Simulation summary

Calculations on LaBiO4 [I41/a] with DFT (PBEsol) yield a volume of 14.7 Å³/atom. With PET-OMAD-S (machine-learned potential), we obtain for hexagonal MgSc₂N [P6₃/mmc, no. 194] a volume of 17.3 Å³/atom.